First-principles data

Compound  Space group  System  Theory  Remark  Mean electron effective mass [m_e]
HgCd2Zn2S5  R3m  +3% biaxial strain in the (0001) plane, other dimensions held  DFT (PBEsol)  -  0.08
ordered Hf0.5Zr0.5O2  Pmmn, orthorhombic  -2% biaxial strain in the (001) plane  vdW-DF-cx  -  0.98
Ba2SrTi3O9  Pm  -  r2SCAN meta-GGA  -  0.74
CaSnO3  R-3, rhombohedral  at 3 GPa  PBE+D3(BJ)  -  0.38
CrF2  P21/c, monoclinic  +1.5% uniaxial strain along [100]  DFT (PBEsol)  -  2.58
ceria (CeO2)  Fm-3m  +2% biaxial strain in the (111) plane, other dimensions held  DFT-LDA  doubtful  3.50
CSiO4  Cmmm, orthorhombic  -  DFT (PBEsol)  -  0.44
Pb2ZrHfO6  R3m, rhombohedral  -0.8% uniaxial strain along [0001]  GLLB-SC  -  0.40